Calculated properties

Within PW91, Y$_{2}$ScTl$_{9}$ (P$\bar{3}$m1, trigonal) is found to have a density of states within about 0.4 eV of the Fermi energy of 0.517 states/eV per atom.

Within LAK, CaAu$_{2}$Cd (Fm$\bar{3}$m, cubic) is found to have a density of states within about 0.4 eV of the Fermi energy of 0.353 states/eV per atom.

Within DFT (PBEsol), a neutral C vacancy in Ge7C (P3m1) (32-atom cell) is found to have a density of states within about 0.4 eV of the Fermi energy of 0.202 states/eV per atom.

Sb substituting for Ge (next to 3 Si and 1 Sn) in SnSi2Ge3 (P3m1) (16.7% Sb) was studied in DFT (r2SCAN), where its density of states within about 0.4 eV of the Fermi energy equals 0.267 states/eV per atom.

Within DFT (PBEsol), a sheet of TaWTe2S2 is found to have a density of states within about 0.4 eV of the Fermi energy of 0.526 states/eV per atom and a ΔE$_{mix}$ vs. isostructural 2D TaWS$_{4}$ and 2D TaWTe$_{4}$ of -8.420 meV/atom.

A neutral Sn vacancy in SnGe5Si2 (P3m1) (32-atom cell) was studied in DFT (PBEsol), where its density of states within about 0.4 eV of the Fermi energy equals 0.242 states/eV per atom.

Substitutional Ta on the Ti site in 211 MAX phase Ti$_{2}$AlC (substituted fraction x = 1/16) was studied in DFT (PBEsol), where its density of states within about 0.4 eV of the Fermi energy equals 0.387 states/eV per atom.

A neutral Nb-on-Ti antisite defect in TiTaNbC$_{3}$ (P3m1, trigonal) (24 atoms/cell) was studied in optB86b-vdW, where its density of states within about 0.4 eV of the Fermi energy equals 0.345 states/eV per atom.

Within DFT (PBE), SrRuO$_{3}$ (monostrontium ruthenate) (Cmcm, orthorhombic) is found to have a density of states within about 0.4 eV of the Fermi energy of 0.664 states/eV per atom.

Within DFT (LDA), Ga substituting for Ta in Ta3SiC4 (P-43m) (16.7% Ga) (remark: doubtful: the average over energy may be far from the value at the Fermi level itself, and can even change the other way) is found to have a density of states within about 0.4 eV of the Fermi energy of 0.456 states/eV per atom.

W substituting for Ti in HfZrTi2Si8 (Cm) (1 in 4) was studied in DFT (LDA), where its density of states within about 0.4 eV of the Fermi energy equals 0.373 states/eV per atom.

Within rSCAN, CSi$_{7}$ (Pm, monoclinic) is found to have a density of states within about 0.4 eV of the Fermi energy of 0.038 states/eV per atom.